First-principles data

Compound, Case, Theory, Remark, Transition-state energy referenced to the reactants at infinite separation [eV], Activation barrier relative to the adsorbed state [eV]
amorphous SiO2 with 4.1 OH/nm², "reaction O-H* + Hf(NEtMe)4 → O-Hf(NEtMe)3* + HNEtMe (Hf(NEtMe)4 = tetrakis(ethylmethylamido)hafnium) at a full inhibitor layer of bis(dimethylamino)dimethylsilane (bound by SiMe2(NMe2)2 + H* → SiC4H12N* + C2H7N; 2.1 per nm²), 1.45 nm² cell", rev-vdW-DF2//r2SCAN+rVV10, "not checked against measurements; from a constrained structure, not a true saddle; one patch of a glass that a learned potential made; the slab has a lower form", 0.23, 0.96